{"compound": "α-cristobalite SiO2(101) with 4.9 single silanols per nm²", "system": "band of the Si-O stretch of O bonded to Hf and Si (mixed with the Hf-O stretch of O bonded to Hf and Si; one mode per cell) at the reacting site after the step O-H* + Hf(OiPr)4 → O-Hf(OiPr)3* + iPrOH, 1.6 nm² cell", "method": "PBEsol", "remark": "not checked against measurements; another conformer than in r2SCAN+rVV10; the product may have lower forms", "infrared intensity (per cell, field normal to the surface) [km/mol]": 370}
{"compound": "amorphous InGaZnO4 (a-InGaZnO4)", "system": "In atom (bonded to 6 O and 1 H; to 6 O without the defect; 2.25 Å from the defect) at an O vacancy with one H 2.3 Å away (charge +1; as H on metal; the missing O was bonded to 1 In, 1 Ga and 2 Zn; the metals nearest to the vacant site are Ga at 2.0 Å, Zn at 2.2 Å, Zn at 2.4 Å, In at 3.0 Å and Ga at 3.1 Å)", "method": "LAK on r²SCAN geometries", "remark": "such values missed their lab check, which had only other elements; a learned potential made the glass", "quadrupole coupling C_Q of ¹¹⁵In [MHz]": 146}
{"compound": "Al3Ir", "space_group": "P63/mmc, no. 194", "system": "unsupported (0001) film with a thickness of 1.93 nm, made, 15-atomic-layer slab, Al-terminated on both sides, unrelaxed spacing of 1.32 Å to the subsurface Al/Ir layer, T = 300 K, transport along [1-100]", "method": "PBEsol on rescaled r²SCAN geometries", "remark": "not checked against measurements", "ballistic conductance per width (Fermi level shifted by -0.2 eV) [G₀/nm]": 9.05, "ballistic conductance per width (Fermi level shifted by -0.1 eV) [G₀/nm]": 8.63, "ballistic conductance per width (Fermi level shifted by +0.1 eV) [G₀/nm]": 8.85, "ballistic conductance per width (Fermi level shifted by +0.2 eV) [G₀/nm]": 9.05}
{"compound": "bare Ag(111)", "system": "reaction H2 → H* + H* (dissociative adsorption), 1.15 nm² cell", "method": "rev-vdW-DF2//r²SCAN+rVV10", "remark": "not checked against measurements", "adsorption energy before reaction (negative if bound) [eV]": -0.02, "reaction energy (from the separated reactants to the product) [eV]": 0.70, "reaction energy (from the separated reactants to the product, at the best site found) [eV]": 0.38}
{"compound": "nickel disilicide (NiSi2)", "space_group": "Fm-3m, no. 225", "system": "Co diffusing by the vacancy mechanism, initial configuration Co on Si site plus V(Si), ground-state pair has Co shifted to the Ni site", "method": "r2SCAN", "remark": "this method missed its lab check; an upper bound", "activation energy of diffusion at a fixed vacancy concentration [eV]": 1.47}
{"compound": "germanium (Ge)", "space_group": "Fd-3m, no. 227", "system": "Ge-site Sb impurity at the 90-degree Shockley partial dislocation, Burgers vector 1/6⟨112⟩, line along ⟨110⟩, glide plane (111), core structure: glide set, with the single-period reconstruction, one defect per 16.1 Å of line", "method": "HSE06 on r²SCAN geometries", "remark": "the same calculation in r2SCAN missed its lab check in Si; an electronic state is unsure", "binding energy to the dislocation (positive if they attract, Fermi level at mid-gap, charge -1 at the core and +1 in the bulk) [eV]": 0.33, "binding energy to the dislocation (positive if they attract, charge +1) [eV]": 0.19}
{"compound": "near-interface Ge dangling bond with two Si and one Ge back-bonds at SiO2 on strain-relaxed Si0.25Ge0.75(001)", "system": "1.4 Å into the Si0.25Ge0.75 from interface 1, total charge 0, reaction: Ge-H → bare Ge + H in a nearby bond", "method": "r2SCAN", "remark": "one path at one site in one model; more than one step, with one saddle converged; only H's modes are counted; the same calculation in HSE06 missed its lab check", "zero-point correction to the forward barrier (with hydrogen) [eV]": -0.069, "zero-point correction to the forward barrier (with deuterium) [eV]": -0.049, "zero-point correction to the reverse barrier (with hydrogen) [eV]": -0.053, "zero-point correction to the reverse barrier (with deuterium) [eV]": -0.038, "zero-point correction to the reaction energy (with hydrogen) [eV]": -0.015, "zero-point correction to the reaction energy (with deuterium) [eV]": -0.011}
{"compound": "titanium diboride (TiB2)", "space_group": "P6/mmm, no. 191", "system": "Ta diffusing by the vacancy mechanism, Ti-site species + V_Ti pair, chemical-potential range cut off by elemental precipitation or spontaneous vacancies, stability against other compounds not imposed", "method": "r2SCAN", "remark": "this method missed its lab check; may not be converged with the cell's size; diffusion in real samples may be far faster", "activation energy of diffusion with equilibrium vacancies (Ti-rich) [eV]": 12.57, "activation energy of diffusion with equilibrium vacancies (B-rich) [eV]": 9.21}
{"compound": "interstitial H in the near-interface region of the Al2O3/Al0.25Ga0.75N(0001) system", "system": "4.6 Å into amorphous Al2O3 from interface 2 (N face, (000-1), of Al0.25Ga0.75N against Al2O3), bonded to 1 O at charge +1 and to 1 Al at charge -1, EF at the Al0.25Ga0.75N VBM, vs. H2 molecules", "method": "r2SCAN", "remark": "one site in one model; its depth differs with its charge; not checked against measurements", "formation energy (charge +1) [eV]": -1.77}
{"compound": "3C-SiC:B (F-43m, 1.56% of Si sites, [B] = 7.6×10²⁰ cm⁻³)", "system": "neutral dopants in a periodic supercell, undoped r2SCAN lattice parameters, without SOC", "method": "r2SCAN", "remark": "not checked against measurements", "Fermi level below the valence band edge [eV]": 0.100, "Fermi level below the conduction band edge [eV]": 1.787}
{"compound": "H-occupied O vacancy in amorphous In-Sn oxide with In:Sn = 9:1", "method": "HISS", "remark": "a learned potential made the glass; not checked against measurements; some of its traps are shallow in r2SCAN, and may ionise in a larger cell; leaves out sites that trap nothing; at some sites another trap is over 1 eV lower", "standard deviation over sites of the transition level (+1/-1) [eV]": 0.48, "standard deviation over sites of the transition level (+1/-1, after any downhill hop at each charge) [eV]": 0.52}
{"compound": "zinc-blende ZnSe", "space_group": "F-43m", "system": "Au on Zn's site, in its lowest form at each charge", "method": "HSE06", "remark": "not checked against measurements", "change in formation energy at a hydrostatic volume change of -1.5% (charge 0) [meV]": 32, "change in formation energy at a hydrostatic volume change of +1.5% (charge 0) [meV]": -30, "change in formation energy at -2% biaxial strain in the (001) plane in the most favourable orientation (charge 0) [meV]": -29, "change in formation energy at +2% biaxial strain in the (001) plane in the most favourable orientation (charge 0) [meV]": -146, "change in formation energy at -1% strain under uniaxial stress along [110] in the most favourable orientation (charge 0) [meV]": -16, "change in formation energy at +1% strain under uniaxial stress along [110] in the most favourable orientation (charge 0) [meV]": -39}
{"compound": "the reaction MoF5(g) + 13 SiHCl3(g) → MoSi2(s) + 27/4 SiCl4(g) + 4 SiCl3F(g) + 1/4 SiF4(g) + 13/2 H2(g)", "method": "r²SCAN+rVV10//rev-vdW-DF2", "remark": "this method missed its lab check, putting depositions too far uphill", "electronic reaction energy [eV]": -7.29, "reaction free energy with each gas at 1 bar (200 °C) [eV]": -8.27, "reaction free energy with each gas at 1 bar (300 °C) [eV]": -8.43, "reaction free energy with each gas at 1 bar (400 °C) [eV]": -8.59}
{"compound": "bare Pt(111) slab", "system": "C atom (bonded to 3 H and N; one of 6 alike) of intact adsorbed HfCp(NMe2)3, coverage = 0.94/nm2", "method": "r²SCAN+rVV10", "shortest bond length C-H [Å]": 1.09, "longest bond length C-H [Å]": 1.11, "bond length C-N [Å]": 1.47, "height above the adsorbate-free surface's top heavy atom [Å]": 2.8}
{"compound": "amorphous oxide with a metal composition of In:Ga:Zn = 2:3:1", "system": "O atom (neighbours Ga at 1.83 Å (which has 4 O), In at 2.07 Å (6 O), In at 2.21 Å (6 O)), sample 3, generated by quenching, no defect introduced, smeared by 1 eV, energy axis anchored to the peak position measured for ZnO", "method": "r²SCAN with a full core hole", "remark": "such values missed their lab check; a learned potential made the glass", "onset of the O K-edge absorption (where the cross-section reaches 0.25 Mb) [eV]": 531.68, "centroid of the O K-edge absorption (over 528 to 548 eV) [eV]": 538.61, "peak energy of the O K-edge absorption (1st of 3 peaks) [eV]": 533.4, "peak energy of the O K-edge absorption (2nd of 3 peaks) [eV]": 538.7, "peak energy of the O K-edge absorption (3rd of 3 peaks) [eV]": 546.4}
{"compound": "Mn impurity in a Σ13 [001](510) symmetric tilt boundary of BCC Mo", "system": "on Mo sites, solute coverage 3.95 atoms/nm²", "method": "LDA + Landauer transport", "remark": "the same calculation in r2SCAN missed its lab check on pure metals' clean boundaries; the functionals differ widely on the added resistance; what a magnetic solute adds depends strongly on the functional; the functionals differ on the solute's moment; may not be converged; its magnetic state is unsure", "specific resistance of one spin channel alone (spin up) [fΩ m²]": 1.25, "specific resistance of one spin channel alone (spin down) [fΩ m²]": 1.25}
{"compound": "C", "space_group": "Fd-3m", "system": "N on C's site next to interstitial H, net spin 1 μB at charge +1 and 0 μB at charge 0", "method": "DD-r²SCAN", "remark": "such values missed their lab check", "vertical emission energy if radiative (electron capture at charge +1) [eV]": 3.86, "vertical photoionization energy (electron release from charge 0) [eV]": 5.10, "vertical emission energy if radiative (hole capture at charge 0) [eV]": 0.49, "vertical photoionization energy (hole release from charge +1) [eV]": 1.73}
{"compound": "(0001)-oriented α-Al2O3 with a hydroxylated surface (15.3 bridging OH sites/nm²)", "system": "band of the Al-O stretch of OH bonded to two Al and Hf (mixed with the C-C stretch of CH3 bonded to C; one mode per cell) at the reacting site after the step O-H* + Hf(MeCp)2Me(OMe) → O-Hf(MeCp)2(OMe)* + CH4, supercell cross-section 1.4 nm²", "method": "r²SCAN+rVV10", "remark": "such values missed their lab check in r2SCAN+rVV10; the product may have lower forms", "harmonic wavenumber [cm-1]": 640}
{"compound": "amorphous Ga-Zn-O with Ga:Zn = 1:5", "system": "Zn atom (bonded to 4 O; to 5 O without the defect; 2.77 Å from the defect) at interstitial H (charge -1; as H on metal; nearest metals Zn at 1.6 Å, Zn at 1.6 Å, Zn at 2.8 Å, Zn at 2.9 Å and Zn at 3.2 Å)", "method": "HSE06 on r²SCAN geometries", "remark": "such values missed their lab check; a learned potential made the glass; usually not the lowest form at this charge; includes a lasting rearrangement of the glass; the sign means little, as η is near 1", "quadrupole coupling C_Q of ⁶⁷Zn [MHz]": -27.7}
{"compound": "AlP (space group F-43m) doped with 7.6×10²⁰ cm⁻³ S occupying 3.12% of the P sublattice", "system": "neutral dopants in a periodic supercell, undoped r2SCAN lattice parameters, without SOC", "method": "LAK on r²SCAN geometries", "remark": "not checked against measurements", "dopant scattering potential for electrons (rms matrix element times cell volume, between states 1.15 Å⁻¹ apart and 0.00 eV from the band edge) [eV Å³]": 48}
{"compound": "molybdenum phosphide (MoP)", "space_group": "P-6m2, no. 187", "system": "point defect In_Mo", "method": "r2SCAN", "Bader charge of In [e]": 0.98, "magnetic moment of In [μB]": 0, "relaxation volume [Å³]": 10.2, "shortest In-P distance [Å]": 2.60, "shortest In-Mo distance [Å]": 3.19}
{"compound": "dissociation of adsorbed MoNBr2 into adsorbed MoBr2 and N on Mo/N-terminated β-Mo2N(001)", "method": "rev-vdW-DF2", "remark": "a lower path, on which other bonds change too, may exist; a much lower path may exist", "Mo-N distance in the transition state (breaking bond) [Å]": 2.44, "magnitude of the transition state's imaginary frequency (rigid slab) [cm-1]": 133, "net Bader charge on the adsorbate in the transition state [e]": -1.43, "zero-point correction to the forward barrier [eV]": -0.05}
{"compound": "single interstitial Tl atom in a-Al2O3", "system": "lowest-energy site per supercell, averaged over supercells", "method": "r2SCAN", "remark": "not checked against measurements; a learned potential made the glass", "transition level above valence band (+3/+1) [eV]": 0.15}
{"compound": "aminated monoclinic HfO2(001), with 3.8 bridging NH2 and 3.8 bridging OH per nm²", "system": "surface Hf atom (bonded to 6 O; 1.7 Å below the adsorbate-free surface's top heavy atom) beside reacted Sn(NMe2)4 (turned into C8H25N4Sn (with H from the slab, on Hf and N)), coverage 0.95 per nm²", "method": "r²SCAN on r²SCAN+rVV10 geometries", "remark": "the surface is metastable, as it has a lower form; other products may be lower", "Bader charge of Hf (ground state) [e]": 2.58, "Bader charge of Hf (with the core hole, counting its charge) [e]": 2.71}